First-principles data

amorphous InGaZnO₄, O atom (neighbours Ga at 1.84 Å (which has 4 O), Zn at 1.86 Å (4 O), In at 2.21 Å (6 O); 2.34 Å from the defect) at an O vacancy holding one H (charge +1; as H on metal; the missing O was bonded to 1 In and 2 Ga; nearest metals Ga at 1.9 Å, Ga at 2.1 Å, In at 2.3 Å, Zn at 2.8 Å and Zn at 3.1 Å) by HSE06 on r2SCAN geometries (remark: such values missed their lab check; a learned potential made the glass; includes a lasting rearrangement of the glass) -> quadrupole coupling C_Q of ¹⁷O 4.90 MHz, field-gradient asymmetry η 0.18